{"formula": "ZnCdSe2", "sg": "P-4m2", "xc": "DFT (LDA)", "remark": "doubtful: it includes the strain energy of another functional's geometry", "mixing energy relative to ZnSe and CdSe in the F-43m structure [meV per atom]": 12.83}